DFT results

Formula  System  Functional  Remark  d(I–Si) in the adsorbate [angstrom]  d(Si–H) in the adsorbate [angstrom]
SiH2I2* on acac-precovered Si-terminated CoSi2(111) (3.4 acac per nm²)  1.49 nm² cell, acac: acetylacetonate  rev-vdW-DF2  the surface itself rearranges; the layer rearranges into a lower form than its reference; the layer has a lower arrangement that the search missed  2.47  1.49